DFT results

r²SCAN predicts that Ga3Al5As8 (P3m1) (P3m1 order with 25% unlike pairs) has a formation energy per atom of -0.56 eV per atom.

LAK gives La2TiFeO6 (Fm-3m) (remark: doubtful: it includes the strain energy of another functional's geometry) a formation energy per atom of -3.22 eV per atom.

SevenNet-l3i5+D3(BJ) (machine-learned potential) gives Ga4Te2SeS (P3m1) a formation energy per atom of -0.43 eV per atom.

GGA-PBE predicts that ZrZn2In (P4/mmm) has a formation energy per atom of -0.30 eV per atom.

PBE+U gives tetragonal Ba₂ScMn₃O₈ (#123) a formation energy per atom of -2.64 eV per atom.

MACE-MPA-0 (machine-learned potential) predicts that LaAl2ScO6 (P3m1) has a formation energy per atom of -2.92 eV per atom.

AM05 predicts that monoclinic HfTaN (#6) (remark: doubtful: it includes the strain energy of another functional's geometry) has a formation energy per atom of -1.14 eV per atom.

GGA-PBEsol gives orthorhombic silver metagermanate (Ag₂GeO₃) (#36) a formation energy per atom of -0.84 eV per atom.